When iron monoaluminide (FeAl) (No. 221) (shear plane (110), shear direction [001], remaining stresses zero) is calculated with r2SCAN (remark: a lower, probably false magnetic state was set aside), the G (small strain) is 163 GPa.
We ran r2SCAN on boron monoarsenide (BAs) (No. 216) (shear plane (001), shear direction [110], remaining stresses zero) and found that its G (small strain) is 157 GPa.